1. wurtzite GaN (P63mc), B on Ga's site next to Fe on Ga's site, charge +1, spin 3, about C1 symmetry, nucleus: Ga with 4 N at 1.94 to 1.96 Å, 3.18 Å from the atom with the most spin: DFT-HSE06 (remark: a state with opposed spins is lower; not HSE06's ground state) ⁶⁹Ga nuclear quadrupole coupling eQV_zz/h 5.65 MHz, η$_{EFG}$ 0.70, Voronoi spin population of the atom 0.009 electrons, s-projected spin magnetization within the atom's PAW sphere 0.002 electrons, local p-channel spin population (PAW-sphere projection) 0.005 electrons, d-orbital spin population in the atom's PAW sphere 0.004 electrons